According to rMS-RPBEl, hexagonal Hf6GaSb2 (P-62m) has a density of electronic states g(E) within roughly 0.4 eV on either side of the Fermi level of 0.390 states/eV per atom.
At the PBEsol+D3(BJ) level, tetragonal AgCuAl2Te4 (I-42m) shows an electron effective mass of 0.09 m_e.
According to PET-OMat-S (machine-learned potential), orthorhombic TiRhZn (Cmcm) has a K_0 of 151 GPa.
According to LDA, a sheet of AsSeCl (P63mc) (1 layer) has a formation energy per atom of -0.4 eV/atom.
According to r2SCAN, the (010) surface of TiMo (Pmmn) (6.7 Å film) has a work function φ of 4.6 eV.
At the vdW-DF2 level, Ca incorporated on the Sc sublattice in trigonal Sc2C (P-3m1) (1 out of 18) (remark: doubtful: it includes the strain energy of another functional's geometry) shows a substitution energy of 0.9 eV.
At the r2SCAN level, tetragonal Sc4TiSb5 (I4/mmm) shows a formation energy per atom of -1.0 eV/atom.
At the r2SCAN+rVV10 level, cubic Fr3FeF6 (Fm-3m) shows a total magnetic moment per atom of 0.5 Bohr magnetons per atom.